Simulation summary

Ca-Cu-In compound Ca6Cu22In in #225; DFT-r2SCAN; total magnetic moment per atom: 0.00 μB per atom
magnesium iron oxide (MgFe5O9) in #14; r2SCAN+U; total magnetic moment per atom: 0.00 μB per atom
tantalum cobalt boride (TaCoB) in #62; DFT-r2SCAN (remark: the magnetic order is undecided); total magnetic moment per atom: 0.14 μB per atom
lithium zirconium nitride (Li3Zr6N2) in #164, spin polarization neglected; DFT-r2SCAN; volume: 19.4 Å³ per atom
Tc-Co compound Tc3Co in #25, (010) facet; RPBE (remark: on the Tc7Co side of (010), next to Tc); Ea(N2(g) dissociative adsorption, RPBE): 0.37 eV; activation barrier Ea for N2(ads) dissociation calculated with the RPBE functional: 0.73 eV; ETS for N2 dissociation in RPBE: 0.37 eV
gallium boride (GaB6) in #164; DFT-r2SCAN; volume: 9.4 Å³ per atom
cerium rhodium oxide (Ce2Rh2O7) in #227, (110) facet; DFT-r2SCAN; E_vac − E_VBM: 3.85 eV
Ti2Ir2PtZn in C2/m, (11-2) surface; DFT-PBEsol; electron work function: 4.64 eV